Calculated properties

Formula	Space group	System	Functional	Remark	Result
Ir	Fm3̄m	isolated [110] nanowire with a diameter of 0.45 nm, made, 3 atoms per unit cell	RPBE on rescaled r²SCAN geometries	the relaxation wasn't fully converged; functionals differ widely on its moments	N(EF) 2.43 states/(eV atom)
CuAl	C2/m	Co on Al's site, the 2d Al site, cell with β = 125°	RPBE + defect scattering theory	not checked against measurements; it's magnetic in only some functionals	isotropic average of the dilute-limit defect resistivity per at.% 14.0 μΩ cm per at.%
vacancy-compensated Zr-doped zinc-blende Al₀.₇₅Sc₀.₂₅N (Zr on 6.25% and vacancies on 2.08% of cation sites)	-	zero stress, one Al₃₂Sc₁₂Zr₃N₄₈ special quasirandom structure (SQS)	LDA	not checked against measurements	lattice constant a 4.501 Å
single Cu adatom on Ta(110) with Au in a quarter of its top layer	-	-	transition-state theory on r²SCAN+rVV10	not checked against measurements; the added element's arrangement is assumed	k_hop per path along the easiest direction (T = 25 °C) 5000 s⁻¹; k_hop per path along the easiest direction (T = 100 °C) 280000 s⁻¹; k_hop per path along the easiest direction (T = 250 °C) 2.7e+07 s⁻¹; k_hop per path along the easiest direction (T = 400 °C) 3.4e+08 s⁻¹